Computed values

crystal, space group, theory, remark, heat of formation [eV/atom]
CaScPt2Al, I-4m2, r²SCAN+SOC, doubtful: it includes the strain energy of another functional's geometry, -1.1
CdNbPt2 intermetallic, P4/mmm, r²SCAN-L, -, -0.6
barium antimonide BaSb, P-6m2, PBEsol, -, -1.0
C2 In1 Nb4 S1, P-6m2, HSE06, doubtful: it includes the strain energy of another functional's geometry, -0.8
gold copper aluminum telluride AuCuAl2Te4, I-42m, r2SCAN, -, -0.4
lithium hafnium zirconium selenide Li3HfZr2Se6, P-31m, r2SCAN, -, -1.5
W2PtNi intermetallic, Pmm2, optB86b-vdW, -, -0.1
CrWCu8 intermetallic, P2/m, optB88-vdW, doubtful: it includes the strain energy of another functional's geometry, 0.2
titanium aluminum nitride Ti3AlN, P4/mbm, PET-OMat-S (machine-learned potential), -, -1.0
LaPt4Zn intermetallic, P-6m2, PBEsol, -, -0.8
potassium gold oxide KAuO, I4/mmm, r2SCAN, -, -1.0
LaCuSn3 intermetallic, I4mm, LDA, doubtful: it includes the strain energy of another functional's geometry, -0.4